Computed values

According to GGA-PBEsol, the indium gallium aluminum phosphide In$_3$Ga$_2$Al$_2$P$_7$ (No. 119) has a hole effective mass (harmonic mean over directions) of 0.235 m0, a Voigt–Reuss–Hill shear modulus of 40.23 GPa, an aggregate Young's modulus Y (VRH) of 102.8 GPa, an elastic constant C$_{11}$ of 139.1 GPa and an elastic constant C$_{12}$ of 33.07 GPa.

At the SOGGA level, ZnTiO3 (Cmc21) shows a hole effective mass (harmonic mean over directions) of 1.954 m0 and a total energy with respect to the R$\bar{3}$ structure of 62.41 meV/atom.

According to SCAN+rVV10, Zn2PbSeS3 (Cm) has a hole effective mass (harmonic mean over directions) of 0.233 m0.

At the r2SCAN meta-GGA level, the cesium copper iodide CsCuI$_2$ (No. 129) shows a hole effective mass (harmonic mean over directions) of 0.767 m0.

At the PBEsol+D3(BJ) level, Mg$_2$Ge$_3$O$_8$ (No. 12) shows a hole effective mass (harmonic mean over directions) of 2.662 m0.

According to OFR2, the niobium ruthenium phosphide NbRuP (No. 216) has a hole effective mass (harmonic mean over directions) of 0.615 m0.

According to r2SCAN meta-GGA, Mg2BeHgS4 (R3m) has a hole effective mass (harmonic mean over directions) of 0.777 m0.

At the DFT-LDA level, the rubidium calcium chloride RbCa$_2$Cl$_5$ (No. 71) (remark: doubtful) shows a hole effective mass (harmonic mean over directions) of 2.165 m0.

At the r2SCAN meta-GGA level, SrZnO2 (Cmcm) (remark: doubtful) shows a hole effective mass (harmonic mean over directions) of 1.228 m0.

According to r2SCAN meta-GGA, the barium strontium silver antimonide BaSrAg$_2$Sb$_2$ (No. 164) (remark: doubtful: the gap is so narrow that the bands may be inverted) has a hole effective mass (harmonic mean over directions) of 0.092 m0.

At the r²SCAN-L level, the sodium aluminum gallium sulfide Na$_2$AlGaS$_4$ (No. 121) (remark: doubtful) shows a hole effective mass (harmonic mean over directions) of 0.838 m0.

According to vdW-DF, Cd$_2$SbAsS$_4$Br$_2$ (No. 8) has a hole effective mass (harmonic mean over directions) of 1.052 m0.

According to HISS, Cd2Hg2SSe3 (Pm) has a hole effective mass (harmonic mean over directions) of 0.258 m0 and a formation energy referenced to the Pm phases of Cd$_4$SSe$_3$ and Hg$_4$SSe$_3$ of 0.533 meV/atom.

According to DFT-LDA, the lithium yttrium sulfide LiYS$_2$ (No. 164) has a hole effective mass (harmonic mean over directions) of 0.534 m0.

According to TASK, CdNiC2O6 (R-3) (remark: doubtful) has a hole effective mass (harmonic mean over directions) of 5.829 m0.

According to mBEEF, Rb4SSe (P4/mmm) (remark: doubtful) has a hole effective mass (harmonic mean over directions) of 3.327 m0.